First-principles data

r2SCAN+U run on Sr2FeVO6 (P4/mmm, tetragonal) finished: shortest V–O bond length = 1.81 Å, shortest Fe–O bond length = 1.93 Å, shortest Sr–O bond length = 2.68 Å
DFT (r2SCAN) run on Rh2CuSn2 (Pmma) finished: shortest Rh–Sn bond length = 2.59 Å, shortest Rh–Cu bond length = 2.72 Å
DFT (r2SCAN) run on NiRhCu (P3m1, trigonal) finished: shortest Ni–Cu bond length = 2.50 Å, shortest Ni–Rh bond length = 2.54 Å
DFT (r2SCAN) run on Hf2TiZn3 (P4/mmm, tetragonal) finished: shortest Ti–Zn bond length = 2.71 Å, shortest Hf–Zn bond length = 2.83 Å
DFT (r2SCAN) run on lithium lanthanum orthosilicate (LiLaSiO4) (P21/c, monoclinic) finished: shortest Si–O bond length = 1.63 Å, shortest Li–O bond length = 1.96 Å, shortest La–O bond length = 2.40 Å
r2SCAN+rVV10 run on K2Tl3Cl5 (C2/m, monoclinic) finished: shortest Tl–Cl bond length = 3.00 Å, shortest K–Cl bond length = 3.18 Å
DFT (r2SCAN) run on CaTiPd6 (P4/mmm) finished: first-neighbor distance r(Pd–Pd) = 2.71 Å, shortest Ti–Pd bond length = 2.71 Å, shortest Ca–Pd bond length = 2.83 Å
DFT (r2SCAN) run on BaIn4Ga (Cmcm, orthorhombic) finished: shortest In–Ga bond length = 2.80 Å, first-neighbor distance r(In–In) = 2.97 Å, shortest Ba–In bond length = 3.41 Å
DFT (r2SCAN) run on NaSbSeS (R3m, rhombohedral) finished: shortest Sb–S bond length = 2.80 Å, shortest Sb–Se bond length = 2.87 Å, shortest Na–S bond length = 2.90 Å
DFT (r2SCAN) run on AgAu (Pmma, orthorhombic) finished: first-neighbor distance r(Ag–Ag) = 2.86 Å, first-neighbor distance r(Au–Au) = 2.86 Å
DFT (r2SCAN) run on L21 DyAg2In finished: shortest Ag–In bond length = 3.00 Å, shortest Dy–Ag bond length = 3.00 Å
r2SCAN+U+rVV10 run on Ga2TiF6 (P-3m1, trigonal) finished: shortest Ti–F bond length = 1.87 Å, shortest Ga–F bond length = 2.11 Å
DFT (r2SCAN) run on Ag2PdO2 (Immm) finished: shortest Pd–O bond length = 2.04 Å, shortest Ag–O bond length = 2.28 Å
DFT (r2SCAN) run on Ir2CuSi (Fm-3m, cubic) finished: shortest Ir–Cu bond length = 2.55 Å, shortest Ir–Si bond length = 2.55 Å
r2SCAN+rVV10 run on Rb3PrTb2S6 (C2/m, monoclinic) finished: shortest Tb–S bond length = 2.78 Å, shortest Pr–S bond length = 2.87 Å, shortest Rb–S bond length = 3.27 Å
r2SCAN+rVV10 run on BaAg2F5 (C2/m, monoclinic) finished: shortest Ag–F bond length = 2.17 Å, shortest Ba–F bond length = 2.84 Å